Formula  Symmetry  System  Method  Remark  Result
IrGaO4 (110) surface  I41md  top layer 2 O, then GaIr  DFT-r2SCAN  -  work function 6.85 eV
ZnGaInO4  P2/m  Li_Zn-V_Ga, modeled as an ordered alloy  PBE0  the host may rearrange around Li_Zn–v_Ga(-1); Li_Zn–v_Ga can rearrange into a lower defect; the host may rearrange around v_Ga(0); v_Ga can rearrange into a lower defect  binding energy (positive if they attract) (Li_Zn(-1) + v_Ga(0) → Li_Zn–v_Ga(-1)) 0.49 eV